First-principles data

Rb2BaSnI6 (space group R3) by DFT-HSE06 → elastic modulus C44 5.90 GPa, highest Γ-point phonon frequency of the simulation cell 102.6 cm-1, ν_VRH 0.357, polycrystalline longitudinal sound velocity 2.234 km s⁻¹, transverse acoustic velocity vT in polycrystalline form 1.053 km s⁻¹, Debye temperature from elastic wave velocities 94.73 K
trigonal MgYAu2Hg2 (space group P-3m1) by HSE12s (remark: without LO-TO splitting) → highest optical phonon frequency at Γ 227 cm-1
rhombohedral TiVC2 (space group R3m) by DFT-r2SCAN → enthalpy of formation -0.61 eV atom⁻¹
monoclinic B2Al2NP3 (space group C2) by DFT-HSE06 → density 2.865 g/cc, average nearest-neighbor distance 1.841 angstrom, lattice constant a 10.11 angstrom, cell parameter along the b axis 4.835 angstrom, cell parameter along the c axis 4.851 angstrom, conventional-cell β 116.9 deg
trigonal LaZrAg2Sb2 (space group P-3m1) by SevenNet-0 (machine-learned potential) → min. optical phonon freq. at Γ (imag. as negative) 62.27 cm-1
rhombohedral ordered Cd0.2Zn0.8S0.6Te0.4 (space group R3m), pressure: 4 GPa by DFT-HSE06 → lattice constant a 4.020 angstrom, cell parameter along the c axis 49.53 angstrom, density 5.212 g/cc, average nearest-neighbor distance 2.379 angstrom, distance from tellurium to the closest atom in its first coordination shell 2.543 angstrom, maximum first-shell bond length around tellurium 2.754 angstrom
Sr3PdAs4 (space group Immm), +2.4% biaxial strain in the (001) plane by DFT-HSE06 → atomic volume 28.1 A^3/atom
monoclinic ordered CsK0.5Rb0.5AuP (space group Pm) by WC → mixing enthalpy with respect to Pm Cs3RbAu2P2 and Pm K3RbAu2P2 8.686 meV per atom
Sn3Ge2SiN8 (space group R3m), at 6 GPa by DFT-PBEsol → calculated Eg 0.84 eV
tetragonal Ta3W2Co (space group P4/mmm) by DFT-r2SCAN (remark: without LO-TO splitting) → highest optical phonon frequency at Γ 222 cm-1
orthorhombic TaZr2Mn (space group Immm) by r²SCAN+rVV10 → enthalpy of formation 0.18 eV atom⁻¹
trigonal CaInAlGe2 (space group P3m1) by WC → calculated Eg 0.00 eV
MgZnCdSSe2 (space group Cc) by PET-OMat-S+D3(BJ) (machine-learned potential) → atomic volume 24.4 A^3/atom
triclinic ordered CaAs0.25P2.75 (space group P1), +2% biaxial (100) strain at constant perpendicular cell length by DFT-PBEsol (remark: doubtful) → average high-frequency dielectric constant 11.74, static refractive index n(0) averaged over directions 3.427
tetragonal ScZr2ZnN (space group P4/mmm) by DFT-r2SCAN → min. optical phonon freq. at Γ (imag. as negative) 131.3 cm-1
MgHfAs2 (space group R-3m) by DFT-r2SCAN → lattice constant a 3.847 angstrom, cell parameter along the c axis 19.22 angstrom, density 7.132 g/cc, average nearest-neighbor distance 2.728 angstrom
orthorhombic Y2Sc (space group Cmcm) by DFT-PBEsol → DOS near EF (about ±0.4 eV) 1.688 states/eV per atom, ħω_p (directional average) 3.617 eV, orientation-averaged ρλ product 10.87 10⁻¹⁶ Ω m²
hexagonal MgSn5 (space group P-62m), uniaxial [0001] strain of +2.25%, laterally clamped by OFR2 → DOS near EF (about ±0.2 eV) 0.505 states/eV per atom
tetragonal KLiO (space group I4/mmm) by DFT-r2SCAN → min. optical phonon freq. at Γ (imag. as negative) 60.88 cm-1
tetragonal tungsten tetrachloride oxide (space group I4) by rVV10 → min. optical phonon freq. at Γ (imag. as negative) 83.45 cm-1
dhcp palladium, under uniaxial strain of +1.6% in the [11-20] direction by MEAM (force field) (remark: without LO-TO splitting) → highest optical phonon frequency at Γ 195 cm-1
cubic NbW (space group Fd-3m) by PBEsol+DMFT → largest persistent d-electron local moment in the paramagnet 0.051 μB, largest instantaneous d-shell moment m_inst 1.712 μB, quasiparticle mass renormalisation 1.051
monoclinic ordered K0.4Li0.6I (space group C2/m) by DFT-PBEsol → transverse acoustic velocity vT in polycrystalline form 1.363 km s⁻¹, Debye temperature from elastic wave velocities 140.6 K
BeZnCd2Se4 (space group P-42m) by PET-OMAD-S+D3(BJ) (machine-learned potential) (remark: doubtful: the cell and its end members may not have kept one structure) → mixing enthalpy with respect to P-43m BeZn3Se4 and P-43m BeCd3Se4 10.18 meV per atom